DFT results

- m-HfO2, carbon substitutional on oxygen neighboring a tantalum substitutional on hafnium, charge -1, on the O site with 4 Hf at 2.14 to 2.25 Å, atom: C with 1 Ta at 1.96 Å and 3 Hf at 2.17 to 2.22 Å, part of the defect: PBEsol ΔSCF on r²SCAN geometries (remark: such values missed their lab check) core-level C 1s binding-energy shift (relative to interstitial C at charge +4) -10.95 eV
- hydroxylated α-Al2O3 (0001) facet with bridge-bonded OH at a surface concentration of 15.3/nm², C atom (bonded to 3 H and Al; C-Al 1.98 Å; one of 2 alike) of intact adsorbed Al2Me6, coverage 0.73 per nm²: PBEsol ΔSCF on r²SCAN+rVV10 geometries (remark: not checked against measurements; partly dissociated, with a bond stretched by over 18%) core-level C 1s binding-energy shift (relative to C bonded to 3 H and Al in gaseous Al2Me6) -1.55 eV
- α-cristobalite SiO2(101) surface with 4.9 single silanol groups per nm², C atom (in a molecule with no bond to the surface; bonded to 3 H and C; one of 3 alike) of intact adsorbed PEt3, coverage 0.61 per nm²: HSE06 ΔSCF on r²SCAN+rVV10 geometries (remark: not checked against measurements) core-level C 1s binding-energy shift (relative to C bonded to 3 H and C in gaseous PEt3) -0.18 eV
- β-Si3N4(0001) slab terminated by 6.0 NH2 and 6.0 NH per square nanometer of surface, C atom (in C5H7O2, which has no bond to the surface; bonded to 3 H and C; one of 2 alike) of reacted acetylacetone (enol) (split into C5H7O2 (with no bond to the surface) and H (on N)), coverage 0.67 per nm²: HSE06 ΔSCF on r²SCAN+rVV10 geometries (remark: not checked against measurements; other products may be lower) core-level C 1s binding-energy shift (relative to C bonded to 3 H and C in gaseous Hacac, a mean over 2 such atoms) -2.14 eV
- Pt(111)-(2×2)-O (θ = 1/4, fcc sites), C atom (in C10H9Ru; bonded to H, 2 C and Ru; one of 9 alike) of the adsorbed product of the step RuCp2 → C10H9Ru* + H* (RuCp2 dissociates at a C-H bond of a ring), coverage 0.94 per nm²: PBEsol ΔSCF on r²SCAN+rVV10 geometries (remark: not checked against measurements; the program warned about the relaxation's electronic state; the product may have lower forms) core-level C 1s binding-energy shift (relative to C bonded to H, 2 C and Ru in gaseous RuCp2, after adding the adsorbate-free surface's work function) 0.58 eV
- SiO2 on the polar faces of 4H-SiC, C atom (bonded to 1 H at 1.09 Å and 3 Si at 1.86 to 1.87 Å; bonded to the added H; 3.9 Å into the 4H-SiC from the interface at the Si face (0001) of 4H-SiC) at a Si vacancy with added 2 H (charge 0; 3.0 Å into the 4H-SiC from the interface at the Si face (0001) of 4H-SiC) in a stack: r²SCAN ΔSCF on HSE06 geometries (remark: atoms' shifts narrowly missed their lab check; one small model of the interface) core-level C 1s binding-energy shift (relative to the mean line inside the 4H-SiC without the defect) 0.01 eV
- 4H-SiC, aluminum substitutional on silicon neighboring a carbon interstitial, 4H polytype, charge -1, on the Si site with 4 C at 1.88 to 1.89 Å and the C site with 4 Si at 1.88 to 1.90 Å, atom: C with 1 C at 1.34 Å, 2 Si at 1.78 to 1.87 Å and 1 Al at 2.12 Å, part of the defect: HSE06 ΔSCF on r²SCAN geometries (remark: such values missed their lab check) core-level C 1s binding-energy shift (relative to the mean over C's sites in the perfect crystal) -0.51 eV